Compound	System	Theory	Remark	Reactive adsorption energy E_ads vs. gas-phase adsorbate (more negative = stronger binding) [eV]
HfCp(NMe2)3 adsorbed on amorphous SiO2 with 4.1 OH per nm²	coverage 0.69 per nm², reacted: HfC11H24N3 (with H from the surface, on O)	HSE06-D3//r²SCAN+rVV10	the same calculation in r2SCAN+rVV10 missed its lab check; one small patch, and a learned potential made the glass; the surface is metastable, as it has a lower form; other products may be lower	-2.61
HfI₄ adsorption on Si(100)-2×1 with a single Cl on each atom of every dimer	coverage 0.85 per nm², reacted: split into HfClI3 (with Cl from the surface, unbound) and I (on Si), 1 Hf-I bond opened	rev-vdW-DF2//r²SCAN+rVV10	not checked against measurements; other products may be lower	-0.57